Calculated properties

formula & symmetry & case & experiment & functional & remark & magnetic moment [μB/atom] \\
\hline
La₃Co₇Pd₂ & R3̄m & - & - & hybrid DFT (HSE06) & - & 0.93 \\
Ti₂CoAl₅ & P4/mmm & at 3 GPa & - & DFT (r2SCAN) & - & 0.19 \\
SrFe₂ZrO₆ & P4/mmm & - & - & TPSS & - & 0.25 \\
Cd₂Mn₂SeTe₃ & P3m1 & - & - & rSCAN & - & 1.25 \\
TbPtC₂ & Amm2 & - & - & DFT-PBEsol & - & 1.44 \\
Pd6NiAg & P4/mmm & -0.5% uniaxial strain along [001] & - & WC & doubtful & 0.17 \\
D03-ordered triiron aluminide & - & -1% biaxial strain in the (111) plane & unstrained Fe3Al (Fm-3m): saturation moment per atom = 1.3 μB & hybrid DFT (HSE06) & - & 2.00 \\
TaFe₆Ga & P4/mmm & -1.5% uniaxial strain along [001] & - & DFT (r2SCAN) & - & 1.53 \\
Mo₂VSe₂Te₄ & P3m1 & +1% biaxial strain in the (0001) plane & - & vdW-DF2 & - & 0.12 \\
Bi3RuAl2O9 & P-3m1 & - & - & GAM & - & 0.07 \\
Rh₂AgCu₃ & P4/mmm & - & - & DFT-PBEsol & - & 0.15 \\
Co₂IrNi₃Ga₂ & P4̄m2 & - & - & r²SCAN+rVV10 & - & 0.58 \\
TiRhCoSn & R3m & - & - & DFT-PBEsol & - & 0.00 \\
cesium vanadium trichloride & P6₃/mmc & +0.5% biaxial strain in the (0001) plane & - & M06-SX & doubtful: the run may have ended in a false, metastable or unconverged electronic or spin state & 0.50 \\
MnPd₄Pt & C2/m & +3% biaxial strain in the (001) plane & - & DFT-PBEsol & - & 0.00 \\
BaVI4 & P2/m & - & - & DSH & - & 0.50 \\